First-principles data

crystal & space group & case & functional & remark & result \\
\hline
*RuO(CH2CHCHCH2) → *Ru(CH2CHCHCH2) + *O over Ru(10-11) & - & - & harmonic transition-state theory on rev-vdW-DF2 & this method missed its lab check on barriers & lg(k_fwd/s⁻¹) at 200 °C 9.8; lg(k_fwd/s⁻¹) at 300 °C 10.4; lg(k_fwd/s⁻¹) at 400 °C 10.8; 300 °C reverse rate constant per site at unit coverages, log10(k/s⁻¹) 8.1 \\
a-InGaZnO4 with OH coverage of 6.9 nm⁻² & - & surface O atom (bonded to H and Ga, and to Hf of the adsorbate; 0.9 Å below the adsorbate-free surface's top heavy atom) beside intact adsorbed Hf(NMe2)4, adsorbed at a surface density of 0.86 × 10¹⁴ per cm² & r²SCAN on r²SCAN+rVV10 geometries & one small patch, and a learned potential made the glass; the surface is metastable, as it has a lower form & ground-state partial charge on O from Bader analysis -1.34 e; q_Bader(O) with the core hole (hole charge included) -0.83 e \\
CFCl⁻ formation by electron attachment to gas-phase CHFCl with loss of a neutral hydrogen atom & - & - & PBE0-D3(BJ)//ωB97X-D3(BJ) & not checked against measurements & reaction threshold energy from thermochemistry at 0 K 2.23 eV \\
the reaction CH3C(O)NC* → CH3CO* + CN* on Rh(111) & - & - & optB88-vdW//rev-vdW-DF2 & the same calculation in rev-vdW-DF2 missed its lab check & reaction barrier measured from the adsorbed reactant 1.04 eV \\
fluorinated α-Al2O3(0001) with 10.2×10¹⁴ F/cm² & - & reaction Al(OCH3)2* + F* → Al vacancy + AlF(OCH3)2(g) at a top Al atom (originally bonded to 3 F and 3 O), rebuilt surface, 1.37 nm² simulation cell & r²SCAN+rVV10 & not checked against measurements; the starting site has a lower form; the surface has many rebuilt forms, and lower ones may exist & E_des of the etch product 6.44 eV \\
Si(001)-2×1 surface without adsorbates & - & band of the rock of GeH3 bonded to Ge (2 modes per cell) at the reacting site after the step GeH4(g) → GeH3* + H* (at neighbouring atoms of two dimers in one row (bare Ge and bare Ge)), supercell cross-section 2.4 nm² & r²SCAN+rVV10 & the product may have lower forms & intensity-weighted mean harmonic frequency 457 1/cm; harmonic freq. (deuterated, H → D) 335 1/cm \\
vacuum-separated HfO2 (111) slab containing 2 cation planes and constructed from the non-centrosymmetric orthorhombic structure (space group Pca2_1) & - & polar c axis, 4 O replaced by 2 F apiece on each surface per 45 Å² cell, faces labeled by the as-cut polarization & r²SCAN+rVV10 & not checked against measurements; the film left that phase as it relaxed, and what it became depends on the search; the phase may yet survive in DFT & cation interlayer relaxation Δd_1,2 vs. bulk (counted from the P+ surface) 9.7 % \\
MoBr4(ads) → MoBr3(ads) + Br(ads) on Mo(110) at an I precoverage of 5.3 nm⁻² & - & cell cross-section 1.12 nm^2 & rev-vdW-DF2 & this method missed its lab check on clean surfaces' barriers; the barrier may be too high, as the path starts above the reactants' lowest state; the layer rearranges into a higher form than its reference, and a lower one may exist; the barrier may be too low, as DFT didn't follow the whole path; the clean surface's value is doubtful & TS energy shift, covered minus clean surface, gas-referenced 4.43 eV \\
the reaction CH3N(CH3)CH2C(CH3)O* → CH3N(CH3)CH2C(CH2)O* + H* on Ni-terminated δ-Ni2Si(100) (axes b < a < c) & - & - & RPBE//rev-vdW-DF2 & not checked against measurements & reaction energy E_rxn, non-interacting separate adsorbates 0.12 eV \\
Sn_6 on clean distorted-cubic TaN(100) & - & lowest-energy geometry found, no chemical reaction with the support & DFT-PBEsol & the same calculation in r2SCAN+rVV10 missed its lab check; a soft, vacancy-free slab, unlike the real crystal & −E_form per atom of the adsorbed cluster, relative to isolated adatoms (positive = stable) 0.05 eV; energy cost of splitting off one atom as an isolated adatom 0.14 eV; fragmentation energy, N → 4 + 2 atoms, both fragments adsorbed 0.08 eV; fragmentation energy, N → 3 + 3 atoms, both fragments adsorbed 0.15 eV \\
H at the coincidence interface of Ir(111) with Ti(0001) & - & most stable site, one solute atom per 1.02 nm², matched at 16:13 surface cells, rotated by 13.9°, Ti strained by 2.7% and 2.7% & DFT-r2SCAN & an idealized interface, with no sites tried inside the Ti; the interface's composition is only metastable; a lower structure may exist & d_min(H-Ti) at the H solute 1.85 angstrom; Hirshfeld magnetic moment on the H solute atom 0.00 Bohr magnetons; Voronoi atomic volume of segregated H 10.8 Å³ \\
hydroxylated (111) surface of bixbyite-type Y2O3 with a bridging OH coverage of 3.1 nm⁻² & - & surface O atom (bonded to 3 Y; 0.6 Å below the surface's top heavy atom; one of 9 alike) & r²SCAN+rVV10 & - & shortest O-Y bond distance 2.20 angstrom; longest O–Y bond length 2.23 angstrom \\
AlSb & - & As substitutional on Al & r²SCAN+rVV10 & - & Bader charge on As for defect charge state q = +2 -0.31 e; Bader charge on As for defect charge state q = +1 -0.23 e; Bader charge on As for defect charge state q = 0 -0.15 e \\
gas-phase dissociation HfMeF3⁻ → HfMeF2⁻ + F & - & - & ωB97M-V//ωB97X-D3(BJ) & not checked against measurements & dissociation energy (T = 0 K) 6.30 eV \\
amorphous Si3N4 with 4.3 NH2 and 4.3 NH per nm² & - & surface N atom (bonded to 2 H and Si, and to B of the adsorbate; 0.9 Å below the adsorbate-free surface's top heavy atom) beside reacted B2H6 (rearranged), coverage 0.86 per nm² & r²SCAN+rVV10 & one small patch, and a learned potential made the glass; the surface is metastable, as it has a lower form; other products may be lower & r(N-H) 1.02 angstrom; r(N-Si) 1.84 angstrom; d(N–B_ads) 1.60 angstrom \\
bare Ta(110) & - & ordered monolayer of the carboxylic acid C19H38O2 (R-COOH → RCOO* + ½ H2, R = octadecyl), 3.72 molecules per nm², 2 per cell & BEEF-vdW on rev-vdW-DF2 geometries & not checked against measurements & work function Φ of the uncoated substrate 5.01 eV \\
perovskite-structured GdScO3 & - & (001) layer biaxially strained by +1%, P21/m space group, pseudocubic a axis no longer than b & DFT-PBEsol & not checked against measurements & a 3.978 angstrom; unit-cell edge length b 3.978 angstrom; c 3.910 angstrom; cell volume per formula unit 61.81 Å³; mean metal–anion–metal bridging angle between octahedra 141.0 deg; greatest deviation of any interaxial angle from 90° 3.0 deg \\
gas-phase reaction GaPh3 → GaPh2 + Ph & - & - & PBE0-D3(BJ) & - & interatomic distance from gallium to the carbon atom of the leaving ligand in the reactant 1.947 angstrom; overall Wiberg-Mayer bond order between the leaving ligand and the rest of the complex 0.88; relaxed bond stiffness (inverse compliance) of the bond being cleaved 244 N/m; Q_Bader(L), L = leaving ligand, reactant geometry -0.45 e; unrelaxed electronic dissociation energy 383 kJ mol⁻¹ \\
HfI + O⁺ + 2e⁻ channel in the electron ionization of gas-phase HfOI & - & - & PBE0-D3(BJ)//ωB97X-D3(BJ) & not checked against measurements & reaction threshold energy from thermochemistry at 0 K 21.51 eV \\
amorphous SiO2 with 4.1 OH per nm² & - & surface O atom (bonded to H and Si, and to Ga of the adsorbate; donating an H bond to O; 0.1 Å below the adsorbate-free surface's top heavy atom) beside intact adsorbed GaCl3, coverage 0.69 per nm² & HSE06 ΔSCF on r²SCAN+rVV10 geometries & its lab check passed, but had no case like this; one small patch, and a learned potential made the glass; the surface is metastable, as it has a lower form & O 1s core ionization energy (relative to the vacuum level of the surface with no adsorbate, calibrated using one experimental peak) 539.02 eV; XPS chemical shift of O 1s from the substrate component 0.85 eV \\
wurtzite AlN with Mg on 8.33% of the cation sites and Ti on 8.33% of the cation sites & - & (0001) film at 0% biaxial strain, one quasi-random Al40Mg4Ti4N48 cell, lowest unconstrained path found for polarization reversal in 48 formula units & DFT-PBEsol & not checked against measurements & polarisation switching barrier 77.2 meV per formula unit \\
gas-phase ion-pair formation e⁻ + Zn(acac) → Zn⁺ + acac⁻ + e⁻ & - & acac: acetylacetonato & PBE0-D3(BJ)//ωB97X-D3(BJ) & not checked against measurements & reaction threshold energy from thermochemistry at 0 K 8.32 eV \\
MgO & Fm-3m & lattice O atom given an initial recoil energy, E_PKA = 106 eV, single run, coordination 6 Mg, 184-atom box, 0 K, recoil angle ≈3° to [100] and 3° to a PKA-to-neighbor bond vector, impact parameter b = 0.1 Å for Mg 2.1 Å ahead & r²SCAN molecular dynamics & - & PKA displacement magnitude Δr(t = 2.52 fs) 0.89 angstrom; PKA displacement magnitude Δr(t = 3.83 fs) 1.27 angstrom; PKA displacement magnitude Δr(t = 5.47 fs) 1.50 angstrom; PKA displacement magnitude Δr(t = 8.35 fs) 1.41 angstrom; PKA displacement magnitude Δr(t = 12.19 fs) 1.16 angstrom; PKA displacement magnitude Δr(t = 18.81 fs) 0.84 angstrom \\
single Cu adatom at an A-type step on Cu(111) with Co in every other edge site & - & - & transition-state theory on PBEsol & the same calculation in r2SCAN+rVV10 missed its lab check on barriers; the added element's arrangement is assumed; the prefactor is assumed, and may be tenfold off & step-edge exchange rate per path for adatom descent at 25 °C 190000 s⁻¹; step-edge exchange rate per path for adatom descent at 100 °C 4.8e+06 s⁻¹; step-edge exchange rate per path for adatom descent at 250 °C 2e+08 s⁻¹; step-edge exchange rate per path for adatom descent at 400 °C 1.5e+09 s⁻¹ \\